{"compound": "antipolar Pbca phase of Hf0.5Zr0.5O2 with 12.5% Sn substitution on the cation sublattice", "system": "stress-free, one quasi-random Hf14Zr14Sn4O64 cell", "method": "r2SCAN+rVV10", "effective CN of Sn": 6.9, "average bond length l_av of Sn [Å]": 2.130, "effective CN of Hf": 6.9, "average bond length l_av of Hf [Å]": 2.135, "effective CN of Zr": 6.8, "average bond length l_av of Zr [Å]": 2.148}
{"compound": "Sn-doped polar orthorhombic HfO2 (Pca2₁) with Sn on 6.25% of cation sites", "system": "(001) film at -2% biaxial strain, one quasi-random Hf30Sn2O64 cell", "method": "r2SCAN+rVV10", "effective CN of Sn": 6.7, "average bond length l_av of Sn [Å]": 2.105, "effective CN of Hf": 6.8, "average bond length l_av of Hf [Å]": 2.116, "effective CN of O": 3.4, "average bond length l_av of O [Å]": 2.113}
{"compound": "tetragonal (P42/nmc) HfO2 with Sn on 3.12% of the cation sites", "system": "stress-free, one quasi-random Hf31SnO64 cell", "method": "r2SCAN+rVV10", "effective CN of Sn": 5.4, "average bond length l_av of Sn [Å]": 2.054, "effective CN of Hf": 6.6, "average bond length l_av of Hf [Å]": 2.137, "effective CN of O": 3.3, "average bond length l_av of O [Å]": 2.135}
{"compound": "Sn-doped tetragonal Hf0.5Zr0.5O2 (P42/nmc) with 18.8% of the cation sites substituted", "system": "stress-free, one quasi-random Hf13Zr13Sn6O64 cell", "method": "r2SCAN+rVV10", "effective CN of Sn": 5.7, "average bond length l_av of Sn [Å]": 2.065, "effective CN of Hf": 6.2, "average bond length l_av of Hf [Å]": 2.121, "effective CN of Zr": 6.3, "average bond length l_av of Zr [Å]": 2.139}
{"compound": "Sn-doped monoclinic ZrO2 (P21/c) with 18.8% of cation sites substituted", "system": "stress-free, one quasi-random Zr26Sn6O64 cell", "method": "r2SCAN+rVV10", "effective CN of Sn": 6.0, "average bond length l_av of Sn [Å]": 2.087, "effective CN of Zr": 6.5, "average bond length l_av of Zr [Å]": 2.135, "effective CN of O": 3.3, "average bond length l_av of O [Å]": 2.129}
{"compound": "perovskite-type SrSnO3", "system": "(001) film at +3% biaxial strain, space group Pnma", "method": "r2SCAN+rVV10", "remark": "not checked against measurements", "effective coordination number (ECN) of tin": 5.9, "largest tin shift from the ideal position [Å]": 0.00, "largest oxygen shift from the ideal position [Å]": 0.46}
{"compound": "tetragonal (P42/nmc) HfO2 with Sn on 3.12% of the cation sites and uncompensated vacancies on 3.12% of the O sites", "system": "stress-free, one quasi-random Hf31SnO62 cell", "method": "r2SCAN+rVV10", "effective CN of Sn": 3.7, "average bond length l_av of Sn [Å]": 2.345, "effective CN of Hf": 6.4, "average bond length l_av of Hf [Å]": 2.126, "effective CN of O": 3.3, "average bond length l_av of O [Å]": 2.130}
{"compound": "monoclinic ZrO2 (P21/c) with 3.12% of its metal sites occupied by Sn and 3.12% of its O sites empty, the vacancies being uncompensated", "system": "stress-free, one quasi-random Zr31SnO62 cell", "method": "r2SCAN+rVV10", "effective CN of Sn": 2.2, "average bond length l_av of Sn [Å]": 2.289, "effective CN of Zr": 6.6, "average bond length l_av of Zr [Å]": 2.138, "effective CN of O": 3.4, "average bond length l_av of O [Å]": 2.140}